DFT results

Q: What does PBE0-D3(BJ)/SMD//B3LYP-D4 with no outer waters give for the aqueous conversion of [CuBr(H2O)4]⁺ (square pyramidal, doublet) to [CuBr(H2O)3]⁺ (square planar, doublet) (balanced by liquid water) (remark: not checked against measurements)?
A: The standard-state Gibbs free energy change (25 °C) is 13.7 kJ/mol.

Task: estimate the r2SCAN-D4/SMD//B3LYP-D4 with no outer waters result for the aqueous conversion of [Cu(CH2N5)(OH)(H2O)3] (square pyramidal, doublet, ligand bound by 1 ring N) to [Cu(CH2N5)(OH)(H2O)2] (square planar, doublet, ligand bound by 1 ring N) (balanced by liquid water; ligand, in any protonation state: 5-aminotetrazolate) (remark: not checked against measurements).
Answer: standard-state Gibbs free energy change (25 °C) 2.5 kJ/mol

Task: estimate the r2SCAN-D4/SMD//B3LYP-D4 with no outer waters result for the aqueous conversion of [YCl2(OH)(H2O)4] (pentagonal bipyramidal, singlet) to [YCl2(OH)(H2O)3] (octahedral, singlet) (mass-balanced with liquid-phase water) (remark: not checked against measurements).
Answer: standard-state Gibbs free energy change (25 °C) -0.4 kJ/mol

Task: estimate the LC-ωPBE-D3(BJ)/SMD//B3LYP-D4 with no outer waters result for the aqueous conversion of [Ni(NO3)3(H2O)3]⁻ (octahedral, triplet, ligand bound by 3 O) to [Ni(NO3)3(H2O)2]⁻ (octahedral, triplet, ligand bound by 4 O) (balanced by liquid water; ligand, in any protonation state: nitrate) (remark: not checked against measurements).
Answer: standard-state Gibbs free energy change (25 °C) -0.4 kJ/mol

Q: What does ωB97M-V/SMD//B3LYP-D4 with no outer waters give for the aqueous conversion of [Cu(C3H5O3)(H2O)4]⁺ (octahedral, doublet, ligand bound by 1 alcohol OH and 1 carboxyl O, protonated at coordinated alcohol O) to [Cu(C3H5O3)(H2O)2]⁺ (square planar, doublet, ligand bound by 1 alcohol OH and 1 carboxyl O, protonated at coordinated alcohol O) (balanced by liquid water; ligand, in any protonation state: L-lactate) (remark: not checked against measurements)?
A: The standard-state Gibbs free energy change (25 °C) is 9.2 kJ/mol.

Q: What does ωB97M-V/SMD//B3LYP-D4 with no outer waters give for the aqueous conversion of [Zr(OH)5(H2O)]⁻ (distorted octahedral, singlet) to [Zr(OH)5]⁻ (trigonal bipyramidal, singlet) (balanced by liquid water) (remark: not checked against measurements)?
A: The standard-state Gibbs free energy change (25 °C) is 1.7 kJ/mol.

Q: What does ωB97M-V/SMD//B3LYP-D4 with no outer waters give for the aqueous conversion of [Al(C2H7O7P2)(H2O)4]²⁺ (octahedral, singlet, ligand bound by 2 phosphoryl O, protonated at alcohol O and phosphoryl O ×3) to [Al(C2H7O7P2)(H2O)5]²⁺ (octahedral, singlet, ligand bound by 1 phosphoryl O, protonated at alcohol O and phosphoryl O ×3) (balanced by liquid water; ligand, in any protonation state: 1-hydroxyethane-1,1-diphosphonate) (remark: not checked against measurements)?
A: The standard-state Gibbs free energy change (25 °C) is 0.7 kJ/mol.

Q: What does r2SCAN-D4/SMD//B3LYP-D4 with no outer waters give for the aqueous conversion of [Al(HP2O7)(OH)(H2O)3]⁻ (octahedral, singlet, ligand bound by 2 phosphoryl O, protonated at phosphoryl O) to [Al(H2P2O7)(OH)2(H2O)2]⁻ (octahedral, singlet, ligand bound by 2 phosphoryl O, protonated at phosphoryl O ×2) (balanced by liquid water; ligand, in any protonation state: pyrophosphate) (remark: not checked against measurements)?
A: The standard-state Gibbs free energy change (25 °C) is 3.7 kJ/mol.

Q: What does PBE0-D3(BJ)/SMD//B3LYP-D4 with no outer waters give for the aqueous conversion of [TaO(C6H4NO2)(OH)2(H2O)] (distorted octahedral, singlet, ligand bound by 1 carboxyl O and 1 ring N) to [Ta(C6H4NO2)(OH)4] (octahedral, singlet, ligand bound by 1 carboxyl O and 1 ring N) (balanced by liquid water; ligand, in any protonation state: picolinate) (remark: not checked against measurements)?
A: The standard-state Gibbs free energy change (25 °C) is -8.7 kJ/mol.

Q: What does PBE0-D3(BJ)/SMD//B3LYP-D4 with no outer waters give for the aqueous conversion of [Cu(NH3)(OH)(H2O)3]⁺ (square pyramidal, doublet) to [Cu(NH3)(OH)(H2O)2]⁺ (square planar, doublet) (balanced by liquid water) (remark: not checked against measurements)?
A: The standard-state Gibbs free energy change (25 °C) is -0.1 kJ/mol.

Q: What does LC-ωPBE-D3(BJ)/SMD//B3LYP-D4 with no outer waters give for the aqueous conversion of [Cu(CO3)(H2O)4] (distorted octahedral, doublet, ligand bound by 2 O) to [Cu(CO3)(H2O)2] (square planar, doublet, ligand bound by 2 O) (balanced by liquid water; ligand, in any protonation state: carbonate) (remark: not checked against measurements)?
A: The standard-state Gibbs free energy change (25 °C) is -9.0 kJ/mol.

Task: estimate the ωB97M-V/SMD//B3LYP-D4 with no outer waters result for the aqueous conversion of [La(NH3)(H2O)7]³⁺ (square antiprismatic, singlet) to [La(NH3)(H2O)8]³⁺ (tricapped trigonal prismatic, singlet) (mass-balanced with liquid-phase water) (remark: not checked against measurements).
Answer: standard-state Gibbs free energy change (25 °C) 3.4 kJ/mol

Task: estimate the ωB97M-V/SMD//B3LYP-D4 with 12 explicit outer waters and a learned potential's vibrations result for the aqueous conversion of [Pb(NO3)(OH)(H2O)3] (pentagonal pyramidal, singlet, ligand bound by 2 O) to [Pb(NO3)(OH)(H2O)] (seesaw, singlet, ligand bound by 2 O) (balanced by liquid water; ligand, in any protonation state: nitrate) (remark: not checked against measurements; unsure by about 10 kJ/mol).
Answer: standard-state Gibbs free energy change (25 °C) 14.0 kJ/mol

Q: What does PBE0-D3(BJ)/SMD//B3LYP-D4 with no outer waters give for the aqueous conversion of [YCl2(OH)(H2O)4] (pentagonal bipyramidal, singlet) to [YCl2(OH)(H2O)5] (dodecahedral, singlet) (mass-balanced with liquid-phase water) (remark: not checked against measurements)?
A: The standard-state Gibbs free energy change (25 °C) is 8.5 kJ/mol.

Task: estimate the LC-ωPBE-D3(BJ)/SMD//B3LYP-D4 with no outer waters result for the aqueous conversion of [Si(C6H4O2)3]²⁻ (octahedral, singlet, ligand bound by 6 phenolic O) to [Si(C6H4O2)2(C6H5O2)(OH)]²⁻ (octahedral, singlet, ligand bound by 5 phenolic O, protonated at phenolic O) (balanced by liquid water; ligand, in any protonation state: catecholate) (remark: not checked against measurements).
Answer: standard-state Gibbs free energy change (25 °C) 33.5 kJ/mol

Task: estimate the r2SCAN-D4/SMD//B3LYP-D4 with no outer waters result for the aqueous conversion of [TiO(C2O4)(OH)2]²⁻ (distorted square pyramidal, singlet, ligand bound by 2 carboxyl O) to [Ti(C2O4)(OH)4]²⁻ (octahedral, singlet, ligand bound by 2 carboxyl O) (balanced by liquid water; ligand, in any protonation state: oxalate) (remark: not checked against measurements).
Answer: standard-state Gibbs free energy change (25 °C) 5.1 kJ/mol

Task: estimate the LC-ωPBE-D3(BJ)/SMD//B3LYP-D4 with no outer waters result for the aqueous conversion of [Ge(HO2)(OH)5]²⁻ (octahedral, singlet, ligand bound by 1 O, protonated at O) to [Ge(O2)(OH)4]²⁻ (trigonal bipyramidal, singlet, ligand bound by 1 O) (balanced by liquid water; ligand, in any protonation state: peroxide) (remark: not checked against measurements).
Answer: standard-state Gibbs free energy change (25 °C) 16.4 kJ/mol

Q: What does PBE0-D3(BJ)/SMD//B3LYP-D4 with no outer waters give for the aqueous conversion of [Ca(HO2)(OH)(H2O)5] (distorted pentagonal bipyramidal, singlet, ligand bound by 1 OH, protonated at coordinated O) to [Ca(HO2)(OH)(H2O)4] (pentagonal bipyramidal, singlet, ligand bound by 1 O and 1 OH, protonated at coordinated O) (balanced by liquid water; ligand, in any protonation state: peroxide) (remark: not checked against measurements)?
A: The standard-state Gibbs free energy change (25 °C) is -3.0 kJ/mol.

Q: What does r2SCAN-D4/SMD//B3LYP-D4 with no outer waters give for the aqueous conversion of [WO2(C3H3O4)2(H2O)] (distorted octahedral, singlet, ligand bound by 3 carboxyl O, protonated at carboxyl O ×2) to [WO(C3H2O4)(C3H3O4)(OH)] (octahedral, singlet, ligand bound by 4 carboxyl O, protonated at carboxyl O) (balanced by liquid water; ligand, in any protonation state: malonate) (remark: not checked against measurements)?
A: The standard-state Gibbs free energy change (25 °C) is -7.5 kJ/mol.

Q: What does r2SCAN-D4/SMD//B3LYP-D4 with no outer waters give for the aqueous conversion of [In(C7H6N2)(OH)(H2O)4]²⁺ (octahedral, singlet, ligand bound by 1 ring N, protonated at ring N) to [In(C7H6N2)(OH)(H2O)3]²⁺ (trigonal bipyramidal, singlet, ligand bound by 1 ring N, protonated at ring N) (balanced by liquid water; ligand, in any protonation state: benzimidazole) (remark: not checked against measurements)?
A: The standard-state Gibbs free energy change (25 °C) is 22.7 kJ/mol.

Q: What does ωB97M-V/SMD//B3LYP-D4 with no outer waters give for the aqueous conversion of [NbO(H3SiO4)(OH)3(H2O)]⁻ (distorted octahedral, singlet, ligand bound by 1 O, protonated at O ×3) to [NbO(H3SiO4)(OH)3]⁻ (trigonal bipyramidal, singlet, ligand bound by 1 O, protonated at O ×3) (balanced by liquid water; ligand, in any protonation state: silicate) (remark: not checked against measurements)?
A: The standard-state Gibbs free energy change (25 °C) is -5.4 kJ/mol.

Task: estimate the PBE0-D3(BJ)/SMD//B3LYP-D4 with no outer waters result for the aqueous conversion of C2H6O7P2²⁻ (singlet, protonated at alcohol O and phosphoryl O ×2) to C2H6O7P2²⁻ (singlet, closed by a hydrogen bond from an acidic OH to another of its oxygens, protonated at alcohol O and phosphoryl O ×2) (ligand, in any protonation state: 1-hydroxyethane-1,1-diphosphonate) (remark: not checked against measurements).
Answer: standard-state Gibbs free energy change (25 °C) -21.4 kJ/mol

Task: estimate the r2SCAN-D4/SMD//B3LYP-D4 with no outer waters result for the aqueous conversion of [Ni(NH2OH)(H2O)5]²⁺ (octahedral, triplet, ligand bound by 1 amine N, protonated at O on N) to [Ni(NH2OH)(H2O)5]²⁺ (octahedral, triplet, ligand bound by 1 O on N, protonated at amine N) (ligand, in any protonation state: hydroxylamine) (remark: not checked against measurements).
Answer: standard-state Gibbs free energy change (25 °C) 4.5 kJ/mol

Q: What does r2SCAN-D4/SMD//B3LYP-D4 with no outer waters give for the aqueous conversion of [CeF3(OH)]⁻ (tetrahedral, doublet) to [CeF3(OH)(H2O)2]⁻ (octahedral, doublet) (mass-balanced with liquid-phase water) (remark: not checked against measurements; Ce's f orbital was held fixed, which can move it by several kJ/mol)?
A: The standard-state Gibbs free energy change (25 °C) is 0.4 kJ/mol.

Q: What does LC-ωPBE-D3(BJ)/SMD//B3LYP-D4 with no outer waters give for the aqueous conversion of [In(C4H4O5)(H2O)3]⁺ (octahedral, singlet, ligand bound by 1 alcohol OH and 2 carboxyl O, protonated at coordinated alcohol O) to [In(C4H5O5)(OH)(H2O)4]⁺ (octahedral, singlet, ligand bound by 1 carboxyl O, protonated at alcohol O and carboxyl O) (balanced by liquid water; ligand, in any protonation state: L-malate) (remark: not checked against measurements)?
A: The standard-state Gibbs free energy change (25 °C) is 36.7 kJ/mol.

Q: What does PBE0-D3(BJ)/SMD//B3LYP-D4 with no outer waters give for the aqueous conversion of [Ca(OH)2(H2O)6] (distorted dodecahedral, singlet) to [Ca(OH)2(H2O)5] (capped trigonal prismatic, singlet) (mass-balanced with liquid-phase water) (remark: not checked against measurements)?
A: The standard-state Gibbs free energy change (25 °C) is 1.6 kJ/mol.

Q: What does r2SCAN-D4/SMD//B3LYP-D4 with no outer waters give for the aqueous conversion of [Mg(C3H2O4)(H2O)4] (octahedral, singlet, ligand bound by 2 carboxyl O) to [Mg(C3H2O4)(H2O)3] (trigonal bipyramidal, singlet, ligand bound by 2 carboxyl O) (balanced by liquid water; ligand, in any protonation state: malonate) (remark: not checked against measurements)?
A: The standard-state Gibbs free energy change (25 °C) is 11.3 kJ/mol.

Task: estimate the LC-ωPBE-D3(BJ)/SMD//B3LYP-D4 with no outer waters result for the aqueous conversion of [Ag(C2H4NO2)(H2O)3] (distorted seesaw, singlet, ligand bound by 1 amine N) to [Ag(C2H4NO2)(H2O)2] (T-shaped, singlet, ligand bound by 1 amine N) (balanced by liquid water; ligand, in any protonation state: glycinate) (remark: not checked against measurements).
Answer: standard-state Gibbs free energy change (25 °C) -4.4 kJ/mol

Task: estimate the PBE0-D3(BJ)/SMD//B3LYP-D4 with no outer waters result for the aqueous conversion of [CeF4(OH)(H2O)]²⁻ (octahedral, doublet) to [CeF4(OH)]²⁻ (trigonal bipyramidal, doublet) (mass-balanced with liquid-phase water) (remark: not checked against measurements).
Answer: standard-state Gibbs free energy change (25 °C) -9.6 kJ/mol

Q: What does PBE0-D3(BJ)/SMD//B3LYP-D4 with no outer waters give for the aqueous conversion of [Cu(H3SiO4)(OH)(H2O)3] (square pyramidal, doublet, ligand bound by 1 O, protonated at O ×3) to [Cu(H2SiO4)(H2O)2] (square planar, doublet, ligand bound by 2 O, protonated at O ×2) (balanced by liquid water; ligand, in any protonation state: silicate) (remark: not checked against measurements)?
A: The standard-state Gibbs free energy change (25 °C) is 7.8 kJ/mol.

Q: What does ωB97M-V/SMD//B3LYP-D4 with no outer waters give for the aqueous conversion of [Mg(C5H7O2)(H2O)4]⁺ (octahedral, singlet, ligand bound by 2 carbonyl O) to [Mg(C5H7O2)(H2O)3]⁺ (trigonal bipyramidal, singlet, ligand bound by 2 carbonyl O) (balanced by liquid water; ligand, in any protonation state: acetylacetonate) (remark: not checked against measurements)?
A: The standard-state Gibbs free energy change (25 °C) is 11.7 kJ/mol.

Task: estimate the LC-ωPBE-D3(BJ)/SMD//B3LYP-D4 with no outer waters result for the aqueous conversion of [Ni(C2H6O2)(H2O)4]²⁺ (octahedral, triplet, ligand bound by 2 alcohol OH, protonated at coordinated alcohol O ×2) to [Ni(C2H6O2)(H2O)5]²⁺ (octahedral, triplet, ligand bound by 1 alcohol OH, protonated at alcohol O and coordinated alcohol O) (balanced by liquid water; ligand, in any protonation state: ethylene glycol) (remark: not checked against measurements).
Answer: standard-state Gibbs free energy change (25 °C) 14.6 kJ/mol